First-principles data

| Formula | Case | Theory | Remark | Shortest bond from adsorbate C to surface Rh [Å] | Longest C-C bond length within the adsorbate [Å] | C-H bond length within the adsorbate [Å] |
|---|---|---|---|---|---|---|
| adsorbed CHCHC on Rh(111) with preadsorbed C at 4.0 atoms/nm² | 1.01 nm² cell | rev-vdW-DF2 | the layer rearranges into a higher form than its reference, and a lower one may exist | 1.93 | 1.43 | 1.10 |